DFT results

Sr4 Zn1 (space group I4/mmm) by HISS -> average DOS within approximately ±0.4 eV of the Fermi level 0.904 states/eV per atom
Cd1 Hg1 S1 Te1 (space group I2₁2₁2₁), neutral Hg antisite on the S site (Hg_S), 32-atom host supercell, chemical potentials taken from the elemental phases by r²SCAN -> E_f 2.1 eV
MgCd2SSe2 (space group Immm), (010) surface, 11.0 Å film by HSEsol -> valence band maximum below the vacuum level 5.7 eV
Hf1 Mo1 Sb4 (space group Cm), substitutional Sn impurity at the Sb site (Sn_Sb) (next to 3 Hf and 2 Mo), 1-in-32 replacement by BEEF-vdW (remark: doubtful: it includes the strain energy of another functional's geometry) -> ΔE_sub 0.5 eV
Ag1 Br3 Rb1 (space group I4/m), neutral Br vacancy (V_Br) (4-fold site), 30-atom host supercell by GGA-PBEsol -> average DOS within approximately ±0.4 eV of the Fermi level 0.298 states/eV per atom
(001)-oriented Ga3 La1 surface (space group C2/m), film 13.9 angstroms in thickness by HSE -> work function φ 3.9 eV
Np4 O3 S1 (space group Pm3̄m) by TASK (remark: doubtful) -> average DOS within approximately ±0.4 eV of the Fermi level 0.966 states/eV per atom, spin polarization near EF 68.40 %
(110)-oriented Cd1 K1 O2 Rb1 surface (space group I4mm), film 5.6 angstroms in thickness by HSE -> surface formation energy 0.1 J m⁻²